formula  symmetry  case  theory  remark  result
ScAl  Pm3̄m  Ge diffusing by the vacancy mechanism, from substitutional Ge on the Sc sublattice plus an Sc vacancy, the most stable pair having Ge on an Al site  DFT-r2SCAN  -  Bader charge of Ge (in the lowest state) -1.68 e; magnetic moment of Ge (in the lowest state) 0 μB; relaxation volume (in the lowest state) -18.2 Å³; shortest Ge-Sc distance (in the lowest state) 2.82 Å; shortest Ge-Al distance (in the lowest state) 2.89 Å
ZrCl₄ adsorbed on an amorphous Si₃N₄ surface carrying 4.3 F and 4.3 NH per nm²  -  molecular adsorbate, areal density 0.86 nm⁻²  ωB97M-V//r2SCAN+rVV10  not checked against measurements; one small patch, and a learned potential made the glass; the surface is metastable, as it has a lower form  adsorption energy (negative if bound) -1.07 eV
hydroxylated (1̄11) face of monoclinic-phase HfO₂ bearing 2.3 terminal and 2.3 bridging OH groups per square nanometer  -  Cl atom (bonded to Si, and to Hf of the surface; Cl-Si 2.30 Å, Cl-surface Hf 2.69 Å) of intact adsorbed SiMeCl3, coverage 0.76 × 10¹⁴ cm⁻²  r2SCAN+rVV10  at best metastable, as a reacted form is lower  height above the adsorbate-free surface's top heavy atom 0.8 Å
Ni3Al  Pm-3m  L12 structure, in tension along [100], other stresses relaxed  DFT-PBEsol  -  lowest phonon frequency (over a small supercell's wavevectors without the translations, negative if imaginary, at 7.5% tensile strain) 2.67 THz; lowest phonon frequency (over a small supercell's wavevectors without the translations, negative if imaginary, at 10% tensile strain) 2.12 THz
W (tungsten)  Im3̄m  substitutional Ga on the W site at the 1/2⟨111⟩ 71° mixed dislocation, slip vector 1/2⟨111⟩ on (110), line sense along ⟨111⟩, one defect per 8.2 Å of dislocation length  r2SCAN on PBEsol geometries  this method missed its lab check  binding energy to the dislocation (positive if they attract) 0.99 eV
InAs (indium arsenide)  F4̄3m  shear plane (001), shear direction [110], remaining stresses zero  DFT-r2SCAN  -  stiffness of the softest long-wavelength acoustic wave (at 28% shear strain) 4.7 GPa
Si₂CN₄ (silicon carbodiimide nitride)  Aea2  Ir-for-C substitution (Ir_C), μ_Ir = 0 eV and μ_C = 0 eV, referenced to the elements  r2SCAN with HSE06 band edges  the host itself is unstable; the chemical potentials are unsure; not converged with the cell's size; the defect may not keep this charge in a larger cell; an unsure finite-size correction; not checked against measurements  formation energy with Fermi level at valence band top (charge +3) 3.98 eV
amorphous In-Ga-Zn-O (In:Ga:Zn = 1:3:6)  -  Zn atom (neighbours O at 1.89, 2.04 and 2.06 Å; H at 1.66 Å; nearest metal Zn at 2.68 Å; 1.66 Å from the defect) at an O vacancy holding one H (charge +1; as H on metal; the missing O was bonded to 4 Zn; nearest metals Zn at 2.0 Å, Zn at 2.0 Å, Zn at 2.9 Å, Zn at 2.9 Å and Zn at 3.3 Å)  DFT-r2SCAN  such values missed their lab check; a learned potential made the glass; the sign means little, as η is near 1  quadrupole coupling C_Q of ⁶⁷Zn 17.6 MHz; field-gradient asymmetry η 0.97
SiC  P63mc  Nb on Si's site at the Si core of the Frank partial of vacancy type, 4H polytype, Burgers vector 1/4[0001], line along ⟨11-20⟩, fault plane (0001), lowest core structure found, one defect per 12.3 Å of line  DFT-r2SCAN  this method missed its lab check in Si  binding energy to the dislocation (positive if they attract, charge +1) 1.32 eV; binding energy to the dislocation (positive if they attract, charge 0) 1.82 eV; binding energy to the dislocation (positive if they attract, charge -1) 2.53 eV
InGaZnO₄ (IGZO)  P2/m  Os-for-Ga substitution (Os_Ga), Ga and Zn ordered in rows, charge 0, spin 3/2, about Cs symmetry, nucleus: Os with 5 O at 1.95 to 2.22 Å, part of the defect and with the most spin  r2SCAN on HSE06 geometries  -  net spin on the atom (in its Voronoi cell) 2.122 electrons
freestanding rutile-type GeO₂ (P42/mnm) nanosheet with (101) faces and a thickness of 6 cation layers  -  each face: 2 O sites substituted by 2 F per site, 2×1 cell, 46 Å²  PBEsol on r2SCAN+rVV10 geometries  not checked against measurements  surface energy (mean of both faces, relative to the crystal and free HF and H2O at 0 K) 0.6 J/m2; energy relative to the bulk rutile (P42/mnm) phase and free HF and H2O at 0 K 146.2 meV per cation; energy change from the bare film (per O replaced by 2 F, taking up HF and giving off H2O, negative if favorable) -1.446 eV; magnitude of the difference between its faces' vacuum levels 0.00 eV
clean GaN(101̄0)  -  I atom (in H2ISi; bonded to Si, and to Ga of the surface) of reacted SiH2I2 (split into H2ISi (on Ga and N) and I (on Ga)), coverage 1.01 × 10¹⁴ cm⁻²  PBEsol ΔSCF on r2SCAN+rVV10 geometries  its lab check passed, but had no case like this; other products may be lower  core-level I 3d5/2 binding energy (from the vacuum level of the adsorbate-free surface, calibrated to one measured line) 625.52 eV
Cl-terminated α-cristobalite SiO₂(101) (4.9 Cl/nm²)  -  surface Si atom (bonded to 3 O, and to C of the adsorbate; 2.3 Å below the adsorbate-free surface's top heavy atom) beside reacted AlMe3 (split into C2H6AlCl (with Cl from the slab, with no bond to the surface) and CH3 (on Si)), coverage 0.61 × 10¹⁴ cm⁻²  r2SCAN+rVV10  other products may be lower  shortest bond length Si-O 1.63 Å; longest bond length Si-O 1.64 Å; bond length Si-C (to the adsorbate) 1.83 Å
the reaction CH3CH2I* → CH3CHI* + H* on Ru(0001) precovered with 1.9 (MeCp) per nm²  -  1.59 nm² cell  RPBE//rev-vdW-DF2  not checked against measurements; an adsorbed state may be short-lived  reaction energy (each species adsorbed separately) 1.62 eV
aqueous cleavage of the Si-O bond of Si-OH at a corner of the cage Si4O6, whose other corners bear H (a cluster model of SiO2) by OH⁻  -  microsolvated by 3 extra waters, 1 mol/L etchant, associative route  ωB97M-V/SMD//B3LYP-D4  this method missed its lab check  electronic energy of the reactant complex relative to the separated reactants -108.9 kJ/mol; electronic energy of the first transition state relative to the separated reactants (Si-O forms and 2 H transfers) -42.3 kJ/mol; electronic energy of the first intermediate relative to the separated reactants (adduct) -110.1 kJ/mol; electronic energy of the second transition state relative to the separated reactants (Si-O forms and 2 H transfers) -43.5 kJ/mol; electronic energy of the second intermediate relative to the separated reactants (adduct) -93.8 kJ/mol; electronic energy of the third transition state relative to the separated reactants (Si-O breaks) -88.5 kJ/mol
CoSi (cobalt monosilicide)  P2₁3  self-supporting film (orientation (110), thickness 0.62 nm), Si-terminated 12-layer film, both faces cut 0.58 Å above the next Co/Si layer, one-sided ordered Cl adsorption of 3.7 atoms/nm² on top, at 300 K, conduction along [001]  PBEsol on rescaled r2SCAN geometries  not checked against measurements; functionals differ widely on its moments  ballistic conductance per width 2.60 G₀/nm; ballistic conductance per cross-sectional area 0.325 ×10¹⁵ S/m²; ratio to the bulk's ballistic conductance per area 4.29; ratio to the bulk's conductivity (at the same constant relaxation time) 3.95; share of the ballistic conductance in the majority spin channel 54 %; ratio to the clean film's ballistic conductance (along the same crystal direction) 0.676